First-principles data

Within BEEF-vdW on rescaled rev-vdW-DF2 geometries, the O/Ru(10-10) adlayer (14.4 at./nm² of O) (remark: the same calculation in rev-vdW-DF2 missed its lab check on pure metals; metastable, as a structure with a displaced host atom lies lower) is found to have an E<sub>ads</sub> per O atom vs. gas-phase H<sub>2</sub>O − H<sub>2</sub>, negative when exothermic of 0.47 eV.